Simulation summary

Mg6ZnGa (Amm2)
functional: r2SCAN
lattice parameter along the a axis: 4.885 Å
unit-cell parameter b: 6.324 Å
unit-cell parameter c: 10.44 Å